First-principles data

- monoclinic ZnAl3O5 (#12): r²SCAN net magnetic moment μ 0.00 μ_B/atom
- tetragonal Cu2GeO4 (#88): HSE06+D3 net magnetic moment μ 0.00 μ_B/atom